## Sc4Sb3Se (Pmm2), Te substituting for Se, 1 in 4
PET-OMAD-S (machine-learned potential) results
ΔE_sub: 0.61 eV

## tetragonal HfSiC2 (P-4m2, #115), gallium dopant on a silicon site, substituted fraction x = 1/8
hybrid DFT (HSE06) results
remark: doubtful: it includes the strain energy of another functional's geometry
ΔE_sub: 1.29 eV

## HfCo2NiSi5 (P3m1), Ga substituting for Si (site 5 of 5), 1 in 20
DFT-PBEsol results
ΔE_sub: 0.34 eV

## monoclinic Ba2GeSe4 (P2_1/m, #11), tellurium dopant on a selenium site (site 2 of 3), substituted fraction x = 1/16
r²SCAN+D3(BJ) results
remark: doubtful: it includes the strain energy of another functional's geometry
ΔE_sub: 0.59 eV

## In3Ga2AsSb4 (P1), Si substituting for In (next to 1 As and 3 Sb), 1 in 9
r²SCAN+rVV10 results
remark: doubtful
ΔE_sub: 1.39 eV

## Mg2Au3Bi (P4/mmm), As substituting for Bi, 1 in 4
r²SCAN+SOC results
remark: doubtful: it includes the strain energy of another functional's geometry
ΔE_sub: 0.48 eV

## hexagonal Hf3O (P6_322, #182), nitrogen dopant on an oxygen site, substituted fraction x = 1/6
hybrid DFT (HSE06) results
ΔE_sub: 1.47 eV

## Nb5Si2P (Fmmm), Zn substituting for Si, 1 in 8
DFT (r2SCAN) results
ΔE_sub: 1.10 eV

## Ti2V2GeSi (P4mm), Mo substituting for V, 1 in 8
hybrid DFT (HSE06) results
remark: doubtful: it includes the strain energy of another functional's geometry
ΔE_sub: 0.32 eV

## tetragonal AlB2As3 (I-4m2, #119), lead dopant on an aluminum site, substituted fraction x = 1/9
DFT-PBEsol results
ΔE_sub: 2.78 eV

## full-Heusler FeCo2Ga, silicon dopant on a cobalt site, substituted fraction x = 1/16
MACE-MPA-0 (machine-learned potential) results
ΔE_sub: 1.23 eV

## tetragonal Bi2O2Te (I4/mmm, #139), lutetium dopant on a bismuth site, substituted fraction x = 1/10
PET-OMat-S (machine-learned potential) results
ΔE_sub: -5.16 eV